At the r²SCAN+rVV10 level, NbSnS2 in P63/mmc shows a heat of formation of -1.01 eV atom⁻¹.

According to DFT (r2SCAN), Ir3Co16 in P-3m1 has a heat of formation of 0.06 eV atom⁻¹.

According to DFT (r2SCAN), Ba2NiWO6 in Fm-3m has a heat of formation of -2.62 eV atom⁻¹.

At the DFT (r2SCAN) level, Th3SbN3 in P42/mnm shows a heat of formation of -1.79 eV atom⁻¹.

According to hybrid DFT (HSE06), Ca5Ta4O15 in P-3c1 has a heat of formation of -3.09 eV atom⁻¹.

At the DFT (r2SCAN) level, Rh3Co in Pm-3m shows a heat of formation of 0.02 eV atom⁻¹.

At the r²SCAN+rVV10 level, Cs6Br7 in P2/m shows a heat of formation of -1.90 eV atom⁻¹.

According to DFT (r2SCAN), Pt12Ni12B in Fmmm has a heat of formation of -0.12 eV atom⁻¹.